Computed values

We ran r2SCAN molecular dynamics on the recoil ejection of H from the surface of HBr/Si(100) at a coverage of 3.4 HBr per nm² (starting from the clean p(2×2) buckled-dimer surface) (PKA: H with 1 H–Si bond to the surface, depth from topmost atom: 0.62 Å, direction: outward normal, cell: 1.18 nm², temperature: 0 K) (remark: this method missed its lab check on differences between elements' cohesive energies) and found that its Eth for recoil ejection is 3.62 eV and its ratio of the threshold recoil energy Tth to the fixed-atom removal energy E_rem is 1.03. We ran r2SCAN molecular dynamics on the recoil ejection of W from the surface of initially clean W(110) surface with Cl at a coverage of 4.7 × 10¹⁴ cm⁻² (out-of-plane outward kick to W, surface bonds 10 W-W and 2 W-Cl, 1.83 Å below the highest atom, 0.85 nm² cell, T 0 K) (remark: this method missed its lab check on differences between elements' cohesive energies; the free atom's calculated spin isn't the real one's; it probably has to squeeze past another atom) and found that its Eth for recoil ejection is 13.0 eV and its ratio of the threshold recoil energy Tth to the fixed-atom removal energy E_rem is 1.39.